Computed values

BaPdAlGa in R3m by PBEsol (remark: doubtful) => bulk resistivity at room temperature 91 μΩ cm
W3MoSi8 in P4/mmm by PBEsol => bulk resistivity at room temperature 13 μΩ cm
VCuAl in I4mm by PBEsol => bulk resistivity at room temperature 26 μΩ cm
V$_{3}$Ru in #63 by PBEsol => bulk resistivity at room temperature 10 μΩ cm
TaHf2AlB8 in P6/mmm by PBEsol => bulk resistivity at room temperature 13 μΩ cm
Nb$_{2}$RuAl$_{3}$ in #166 by PBEsol => bulk resistivity at room temperature 49 μΩ cm
SrCaAuAg in #216 by r2SCAN => bulk resistivity at room temperature 16 μΩ cm
LiRh$_{2}$Ge in #225, on the lattice of LiCu2Ge by PBEsol => bulk resistivity at room temperature 3 μΩ cm
V$_{4}$CN in #164 by r2SCAN => bulk resistivity at room temperature 21 μΩ cm
CaPdAgGa in #160 by PBEsol => bulk resistivity at room temperature 16 μΩ cm
LaAgCuAl3 in P-6m2, on the lattice of LaAgCuZn3 by r2SCAN => bulk resistivity at room temperature 15 μΩ cm
MgScIrPt in #216 by r2SCAN => bulk resistivity at room temperature 7 μΩ cm